First-principles data

[r²SCAN shifted to the HSE06 gap] CuLiNa₂Te₂ (space group Ibam): long-wavelength limit of the optical refractive index n_∞ = 2.44, ε_inf = 5.95, n(589 nm) = 2.67, long-wavelength birefringence = 0.038, optical anisotropy Δn (589 nm) = 0.073, optical absorption edge at 1 μm⁻¹ (direct transitions only) = 2.44 eV
[r²SCAN+rVV10 shifted to the HSE06 gap] Ce₂K₂S₅ (space group Cmce): calculated absorption onset energy minus bandgap = 0.00 eV, optical absorption edge at 10 μm⁻¹ (direct transitions only) = 1.61 eV, direct optical absorption coefficient α at λ = 589 nm = 32 per μm, ideal PCE at 0.5 μm absorber thickness (direct transitions only) = 32.5 %
[r2SCAN] WCrMn (space group Imma): electric field gradient (EFG) V_zz at manganese nuclei = -2.01 ×10²¹ V/m², asymmetry parameter of the electric field gradient at Mn = 0.94, absolute value of eQV_zz/h at the manganese nucleus = 16.0 MHz, highest Mn NQR frequency = 4.29 MHz
[r2SCAN] OsNaRbF₆ (space group P312), 189Os Mössbauer spectrum: Os IS (vs. 189Ir source) = 1.53 mm/s
[r2SCAN] AuNi₂La₆ (space group Immm): atomic volume = 29 Å3/atom
[r²SCAN+rVV10] Sn₃AsSe₂ (space group C2/c): Drude plasma energy ħΩ_p = 4.43 eV, root-mean-square Fermi velocity = 7.47 ×10⁵ m/s, ρ_0λ product = 20.0 ×10⁻¹⁶ Ω m², plasma frequency along the direction where it is lowest = 4.28 eV, largest principal plasma frequency = 4.68 eV, product of bulk resistivity and mean free path (ρ_0λ) along the optimal axis = 18.5 ×10⁻¹⁶ Ω m²
[r2SCAN] Ag3(AsF6)F6 (space group P-1): bulk modulus B = 22 GPa
[r²SCAN+rVV10] YRb₂Cl₅ (space group Pnma): mean Bader charge on rubidium atoms = 0.86 e, mean Bader charge on yttrium atoms = 2.19 e, mean Bader charge on chlorine atoms = -0.78 e
[r²SCAN+rVV10 shifted to the HSE06 gap] C₁₂H₈Cl₂N₄Ni (space group Fdd2): real part of the refractive index for E ∥ a at 589 nm = 1.95, real part of the refractive index for E ∥ b at 589 nm = 2.00, index of refraction for c-polarized light (589 nm) = 1.62
[r²SCAN + SOC] FeCrNb (space group Amm2): spin-only saturation magnetization μ₀M_s = 0.12 T
[r²SCAN+rVV10] C₈H₁₂N₂O₆ (space group P2₁/c): effective mass of electrons along the crystallographic b axis = 2.9 m_0
[r2SCAN] Li₄O₄C (space group Cm): calculated min. direct gap = 5.04 eV
[r2SCAN] Au₃CuBa₄ (space group Pmm2): electric field gradient (EFG) V_zz at copper nuclei = 3.45 ×10²¹ V/m², asymmetry parameter of the electric field gradient at Cu = 0.87, absolute value of eQV_zz/h at the copper nucleus = 18.4 MHz, highest Cu NQR frequency = 10.3 MHz
[HSE06] PdSbO4 (space group Cmmm): calculated bandgap energy = 0.0 eV
[r2SCAN] FeHf₂As₂ (space group P6₃/mmc): N(E_F) including spin-orbit coupling = 0.49 per eV per atom
[r²SCAN + SOC] Co₂FeScC (space group P4/mmm): cobalt orbital moment m_orb for S ∥ a = 0.037 μ_B, carbon orbital moment m_orb for S ∥ a = -0.001 μ_B
[r²SCAN+U+rVV10 shifted to the HSE06 gap] Sn₃MnBr₈ (space group R3̄m): optical absorption edge at 1 μm⁻¹ (direct transitions only) = 3.17 eV, calculated absorption onset energy minus bandgap = 0.16 eV, optical absorption edge at 10 μm⁻¹ (direct transitions only) = 3.66 eV, direct optical absorption coefficient α at λ = 589 nm = 0.00 per μm, ideal PCE at 0.5 μm absorber thickness (direct transitions only) = 2.9 %
[r2SCAN] CaIrPdSn2 (space group P4/nmm): Sn 5p electron count per atom (filled states) = 2.9, normalized first moment of the occupied Sn 5p projected density of states about E_F = -3.27 eV
[r2SCAN] InAl2CrSe6 (space group C2/c): bulk modulus B = 63 GPa
[r2SCAN] Y2OsB6 (space group Pbam): N(E_F) including spin-orbit coupling = 0.07 per eV per atom, cohesive energy with SOC = 6.61 eV per atom
[r²SCAN+rVV10] K2Tl3GaBr6 (space group C2/m): energy separation between the two highest valence bands = 0.72 eV
[r2SCAN] Ta3V8Al (space group P3m1): atomic volume = 15 Å3/atom
[r2SCAN] stannite-type InZn₂CuS₄: effective mass of electrons = 0.18 m_0
[r²SCAN+U] TlIn2PuI6 (space group R3): calculated bandgap energy = 1.1 eV